First-principles data

tetragonal S2Sc2Se (I-4m2)
functional: r2SCAN
reciprocal of the direction-averaged inverse hole effective mass: 1.191 mₑ